With DFT (r2SCAN), we obtain for an Al dangling bond (backed by three N) with added OH near the interface of Si3N4 on the polar faces of Al0.25Ga0.75N (0.7 Å into the Al0.25Ga0.75N from interface 1, the metal face, (0001), of Al0.25Ga0.75N against Si3N4) (remark: one site in one model; the site was built around H, so may be tight; a lower structure may be missing; its depth differs with its charge; not checked against measurements) a binding energy with respect to a gas-phase OH radical, positive when bound, with charge q = 0 before and after of 5.53 eV, an OH removal energy to a free OH radical with EF at the Al0.25Ga0.75N valence-band maximum of 3.01 eV, an E_bind (gas-phase OH radical reference, >0 = bound), EF at midgap of Al0.25Ga0.75N of 4.46 eV and a binding energy of OH (positive for bound) referenced to the free OH radical, EF at the conduction-band minimum of Al0.25Ga0.75N of 5.53 eV.
With DFT (r2SCAN), we obtain for an As dangling bond (backed by two Ga and one In) with added OH near the interface of Al2O3 on In0.5Ga0.5As(110) (d = 0.6 Å into In0.5Ga0.5As, measured from interface 1 (Al2O3 on the upper (110) face of In0.5Ga0.5As)) (remark: one site in one model; the defect moves or rebonds away from this site; the site was built around H, so may be tight; a lower structure may be missing; the passivant doesn't stay bonded at the defect; its depth differs with its charge; not checked against measurements) a binding energy with respect to a gas-phase OH radical, positive when bound, with charge q = -1 before and after of 3.44 eV, an OH removal energy to a free OH radical with EF at the In0.5Ga0.5As valence-band maximum of 3.51 eV, an E_bind (gas-phase OH radical reference, >0 = bound), EF at midgap of In0.5Ga0.5As of 3.60 eV and a binding energy of OH (positive for bound) referenced to the free OH radical, EF at the conduction-band minimum of In0.5Ga0.5As of 3.70 eV.